DFT results

1. MoAgSi₂ [C2/m]: r²SCAN volume per atom 15 Å3/atom
2. Mo₃N₄ [Pbcn]: r2SCAN+rVV10 volume per atom 11 Å3/atom
3. La₂Si₂O₇ [C2/m]: r²SCAN D_calc 5.10 g/cm³, cohesive energy 6.63 eV per atom [experimental value: La2Si2O7 (type G (pseudo-orthorhombic, P21/n), P21/c): density = 4.71 g/cm³ (powder, X-ray density)]
4. Zr₃GeO₈ [P4̄3m]: HSE magnetization M 0.0 Bohr magnetons per atom
5. KTcPO5 [C2]: HSE formation energy per atom -2.0 eV per atom
6. MoMnCo₂ [Fm3̄m]: r²SCAN maximum atomic magnetic moment μ_max 3.51 Bohr magnetons, magnetic polarization J 1.55 T, spin polarization ratio at the Fermi energy (absolute value) 28 %, FM stabilisation energy against the most favourable competing order 110 meV per magnetic atom
7. Mg3Hf5B8 [P-6m2]: r²SCAN formation energy per atom -0.8 eV per atom
8. Na₂HfS₃ [C2/m]: r²SCAN D_calc 4.28 g/cm³, energy above the lowest-energy combination of other phases -182 meV per atom, cohesive energy 4.62 eV per atom
9. K2VO(SO4)2 [Cc]: r2SCAN+U+rVV10 (remark: the magnetic order is undecided) magnetization M 0.1 Bohr magnetons per atom
10. KSiNH₄F₁₄ [P1]: r²SCAN magnetization M 0.0 Bohr magnetons per atom
11. Ba₂MoTcO₆ [P4/mmm]: r²SCAN shear modulus 101 GPa, Young's modulus (Y) 255 GPa
12. Gd2V2O7 [P-1]: r2SCAN+U D_calc 6.14 g/cm³, energy above the lowest-energy combination of other phases 80 meV per atom
13. Ir3O5 [Pmn21]: r²SCAN (remark: the magnetic order is undecided) magnetization M 0.0 Bohr magnetons per atom
14. Ba2Si5N8 [Pmn21]: r²SCAN D_calc 4.63 g/cm³, energy above the lowest-energy combination of other phases -18 meV per atom, cohesive energy 5.75 eV per atom
15. Zn2TeS [P-4m2]: r2SCAN+rVV10 volume per atom 24 Å3/atom
16. NiHfS3 [R-3m]: r2SCAN+rVV10 D_calc 5.60 g/cm³, energy above the lowest-energy combination of other phases 49 meV per atom, cohesive energy 5.40 eV per atom, DOS(EF) 0.36 per eV per atom
17. HfMn3Co4 [Im-3m], (110) surface: r²SCAN surface energy σ 2.3 J m⁻²
18. Ti₂CuBe₃ [P6₃/mmc]: r²SCAN D_calc 4.44 g/cm³, energy above the lowest-energy combination of other phases 0 meV per atom, cohesive energy 4.34 eV per atom, DOS(EF) 0.44 per eV per atom
19. Ti5ReO12 [P2/c]: r2SCAN+U volume per atom 12 Å3/atom
20. Zr2TiMo4CrN3 [P4/mmm]: r²SCAN compression modulus 236 GPa
21. Na₂W₄O₁₃ [P1̄]: r²SCAN D_calc 6.56 g/cm³, cohesive energy 5.98 eV per atom
22. InBS₃ [P1̄]: r2SCAN+rVV10 formation energy per atom -0.6 eV per atom
23. Sr₂ZnO₂(SO₄) [Pca2₁]: r²SCAN calculated smallest direct band-gap energy Eg,dir 3.64 eV
24. CuFeIn2O5 [P-6m2], transition: Néel: HSE06 fit to orders Curie–Weiss temperature ΘCW from a spin-model fit to HSE06 energies of magnetic orders -1076 K